First-principles data

Q: What does DFT-r2SCAN give for MgPd12In3 (P4/mmm)?
A: The color coordinate L* is 85, the CIELAB a* is -2, the yellowness (b*) is 4 and the C*$_{ab}$ is 4.

Task: estimate the r2SCAN+U result for SrCu$_3$Rh$_4$O$_{12}$ (No. 204).
Answer: C$_{abs}$/V of a small sphere in water (400–700 nm) 13 μm²/μm³ and C$_{abs}$/V of a small sphere in water (700–1350 nm) 6.2 μm²/μm³

Q: What does r2SCAN+U give for BaSrCrSnO$_6$ (No. 216)?
A: The V/N is 12.7 Å³ per atom.

Q: What does DFT-r2SCAN give for Hf$_2$Ir$_5$Pt (No. 55)?
A: The Hf-5d N(E$_F$) per eV per Hf atom is 0.20, the Ir-5d N(E$_F$) per eV per Ir atom is 0.52 and the Pt-5d N(E$_F$) per eV per Pt atom is 0.26.

Q: What does r2SCAN shifted to the HSE06 gap + SOC give for ScSeAt (No. 59)?
A: The n$_∞$ is 2.67, the electronic part of the relative permittivity (ε$_{el}$) is 7.12, the index of refraction n for 589 nm light is 3.32, the long-wavelength Δn is 0.232, the birefringence at 589 nm is 0.606 and the photon energy hν at the 1 per micron onset of direct absorption is 1.80 eV.

Q: What does DFT-r2SCAN give for SrCrRhP$_2$ (No. 119)?
A: The ρλ product along the least favorable axis is 40.1 ×10⁻¹⁶ Ω m².

Task: estimate the GW (G0W0 from r2SCAN) result for CdS (cadmium sulfide) (No. 186).
Answer: theoretical band gap E$_g$ 2.43 eV
When CdS (hexagonal) is measured, the band gap is 2.5 eV (direct, bulk).

Task: estimate the DFT-r2SCAN result for Y$_2$Au$_5$Si$_3$ (No. 36).
Answer: formation energy from the elements -0.58 eV per atom

Q: What does r2SCAN+U+rVV10 give for MnIn$_2$I$_8$ (No. 12)?
A: The formation energy from the elements is -0.65 eV per atom.

Q: What does DFT-r2SCAN give for Sr2PtAg (P21/m)?
A: The incompressibility is 43 GPa.

Q: What does r2SCAN shifted to the HSE06 gap + SOC give for LaBiS3 (P21/m)?
A: The 589 nm refractive index for polarization 24° off the c-axis is 3.79, the refractive index n along [010] at λ = 589 nm is 3.79 and the index of refraction at 589 nm along a principal axis tilted 36° from a is 3.93.

Task: estimate the r2SCAN+U result for Fe$_5$O$_3$F$_7$ (No. 5).
Answer: mean net atomic charge of Fe from Bader analysis 1.84 e, mean net atomic charge of O from Bader analysis -1.22 e and mean net atomic charge of F from Bader analysis -0.79 e

Q: What does r2SCAN+rVV10 give for Li$_2$TlAlTe$_4$ (No. 82)?
A: The electron density-of-states effective mass is 0.46 m_0, the 300 K effective density of conduction-band states N$_C$ is 7.9e+18 cm^-3, the energy separation to the next conduction band is 1.65 eV, the m$_h$ is 0.83 m_0, the density of states effective mass of holes is 2.1 m_0 and the 300 K effective density of valence-band states N$_V$ is 7.5e+19 cm^-3.

Task: estimate the r2SCAN+rVV10 result for Fr$_2$NbOCl$_5$ (No. 107).
Answer: formation energy from the elements -2.18 eV per atom

Task: estimate the DFT-r2SCAN result for HfZrTiNi$_2$Pd$_2$As$_4$ (No. 6).
Answer: mean net atomic charge of Hf from Bader analysis 1.72 e, mean net atomic charge of Zr from Bader analysis 1.70 e, mean net atomic charge of Ti from Bader analysis 1.44 e, mean net atomic charge of Ni from Bader analysis -0.19 e, mean net atomic charge of Pd from Bader analysis -0.48 e and mean net atomic charge of As from Bader analysis -0.88 e

Q: What does DFT-r2SCAN give for CaFeSn$_3$ (No. 107)?
A: The mean ε2 over 800–2500 nm (interband only, no Drude term) is 39.